Sc2GaAlSe6 (R3) / PBE / mass density: 4.607 g/cc / mean nearest-neighbour distance: 2.604 Å / cell length a: 6.607 Å / cell length c: 18.89 Å / ⟨d⟩ from the Se site to its 4 NNs: 2.667 Å